DFT results

At the HSE level, monoclinic Pb$_3$S$_2$I$_2$ (space group C2/m, no. 12) shows a formation energy of -0.66 eV/atom.

At the GGA-PBEsol level, post-perovskite PtCaO$_3$ shows a formation energy of -1.68 eV/atom.

According to rev-vdW-DF2, orthorhombic Zr$_2$BC (space group Amm2, no. 38) has a formation energy of -0.53 eV/atom.

At the r²SCAN level, cubic AlBaNaH$_6$ (space group F$\bar{4}$3m, no. 216) shows a formation energy of -0.41 eV/atom.